Computed values

| Formula | Case | Method | Remark | Result |
|---|---|---|---|---|
| InAlP₂ in space group P-4m2 doped to 6.8×10²⁰ cm⁻³ with C on the P sublattice (3.12% of sites) | ordered alloy, periodic dopants in charge state q = 0, undoped lattice parameters from r2SCAN, w/o SOC | LAK on r²SCAN geometries | the same calculation in HSE06 missed its lab check | optical effective mass along c (undoped host with as many holes in rigid bands) 0.775 m_e; optical effective mass perpendicular to c (undoped host with as many holes in rigid bands) 0.668 m_e |
| Cd-doped InAlP₂ (P-4m2, 6.25% of Al sites substituted, 6.8×10²⁰ cm⁻³) | ordered alloy, periodic dopants in charge state q = 0, undoped lattice parameters from r2SCAN, w/o SOC | TASK on r²SCAN geometries | the same calculation in HSE06 missed its lab check | optical effective mass along c (undoped host with as many holes in rigid bands) 0.723 m_e; optical effective mass perpendicular to c (undoped host with as many holes in rigid bands) 0.613 m_e |
| α-Ga2O3 (R-3c) with Ce on 1.56% of the Ga sites (6.5×10²⁰ cm⁻³) | periodic array of neutral dopants, at the undoped r2SCAN lattice, no spin-orbit coupling | LAK on r²SCAN geometries | the same calculation in HSE06 missed its lab check; dopant states pin the Fermi level, so the carrier count is an estimate | optical effective mass along c (undoped host with as many electrons in rigid bands) 0.295 m_e; optical effective mass perpendicular to c (undoped host with as many electrons in rigid bands) 0.284 m_e |
| rutile GeO2 (P42/mnm) with F on 2.08% of the O sites (1.5×10²¹ cm⁻³) | periodic array of neutral dopants, at the undoped r2SCAN lattice, no spin-orbit coupling | LAK on r²SCAN geometries | the same calculation in HSE06 missed its lab check | optical effective mass along c (undoped host with as many electrons in rigid bands) 0.429 m_e; optical effective mass perpendicular to c (undoped host with as many electrons in rigid bands) 0.527 m_e |
| Si3Ge (P-4m2) with Zn on 6.25% of the Ge sites (7.5×10²⁰ cm⁻³) | ordered alloy, periodic array of neutral dopants, at the undoped r2SCAN lattice, no spin-orbit coupling | HSE06 on r²SCAN geometries | this method missed its lab check | optical effective mass along c (undoped host with as many holes in rigid bands) 0.374 m_e; optical effective mass perpendicular to c (undoped host with as many holes in rigid bands) 0.375 m_e |
| heavily doped InGaZnO₄ (R3m) in which 1.4×10²¹ lanthanum atoms per cm³ replace 11.1% of the zinc atoms | crystalline, Ga and Zn in distinct layers, ordered neutral dopants, lattice constants fixed at pristine r2SCAN values, SOC neglected | LAK on r²SCAN geometries | the same calculation in HSE06 missed its lab check | optical effective mass along c (undoped host with as many electrons in rigid bands) 0.518 m_e; optical effective mass perpendicular to c (undoped host with as many electrons in rigid bands) 0.444 m_e |
| 2H-stacked MoSe₂ (P63/mmc) in which antimony substitutes for 2.08% of the selenium atoms (impurity density 6.7×10²⁰ cm⁻³) | layered bulk, neutral dopants in a periodic supercell, undoped r2SCAN+rVV10 lattice parameters, without SOC | r²SCAN on r²SCAN+rVV10 geometries | the same calculation in HSE06 missed its lab check | optical effective mass along c (undoped host with as many holes in rigid bands) 1.31 m_e; optical effective mass perpendicular to c (undoped host with as many holes in rigid bands) 0.895 m_e |
| hexagonal InN (P63mc) in which Si substitutes for 2.78% of the In (dopant concentration 8.9×10²⁰ cm⁻³) | periodically doped with neutral impurities, r2SCAN cell parameters from before doping, excluding SOC | LAK on r²SCAN geometries | the same calculation in HSE06 missed its lab check | optical effective mass along c (undoped host with as many electrons in rigid bands) 0.391 m_e; optical effective mass perpendicular to c (undoped host with as many electrons in rigid bands) 0.425 m_e |
| InGaZnO₄ (space group R3m) with 4% Sb substitution on the Zn sublattice (4.9×10²⁰ cm⁻³) | Ga/Zn layer-ordered crystal, periodic neutral dopants on C_s sites, pristine r2SCAN cell, no SOC | TASK on r²SCAN geometries | the same calculation in HSE06 missed its lab check | optical effective mass along c (undoped host with as many electrons in rigid bands) 0.376 m_e; optical effective mass perpendicular to c (undoped host with as many electrons in rigid bands) 0.366 m_e |
| Zn-doped GaAlAs₂ (P-4m2, 3.12% of Ga sites substituted, 3.4×10²⁰ cm⁻³) | ordered alloy, periodic dopants in charge state q = 0, undoped lattice parameters from r2SCAN, w/o SOC | r2SCAN | the same calculation in HSE06 missed its lab check | optical effective mass along c (undoped host with as many holes in rigid bands) 0.465 m_e; optical effective mass perpendicular to c (undoped host with as many holes in rigid bands) 0.469 m_e |
| 2H-MoTe2 (P63/mmc) with I on 1% of the Te sites (2.6×10²⁰ cm⁻³) | bulk layered crystal, periodic array of neutral dopants, at the undoped r2SCAN+rVV10 lattice, no spin-orbit coupling | TASK on r²SCAN+rVV10 geometries | the same calculation in HSE06 missed its lab check | optical effective mass along c (undoped host with as many electrons in rigid bands) 1.10 m_e; optical effective mass perpendicular to c (undoped host with as many electrons in rigid bands) 0.583 m_e |
| GaAlAs2 (P-4m2) with Cd on 6.25% of the Ga sites (6.8×10²⁰ cm⁻³) | ordered alloy, periodic array of neutral dopants, at the undoped r2SCAN lattice, no spin-orbit coupling | r2SCAN | the same calculation in HSE06 missed its lab check | optical effective mass along c (undoped host with as many holes in rigid bands) 0.482 m_e; optical effective mass perpendicular to c (undoped host with as many holes in rigid bands) 0.485 m_e |